Ta4Pt3 (space group P6/mmm, hexagonal) was studied in MACE-MPA-0 (machine-learned potential) (remark: without LO-TO splitting), where its highest Γ-point phonon frequency equals 221 cm-1.
Within PET-MAD-S 1.6 (machine-learned potential), PbMg4S3Se2 (space group Imm2, orthorhombic) (remark: without LO-TO splitting) is found to have a highest Γ-point phonon frequency of 375 cm-1.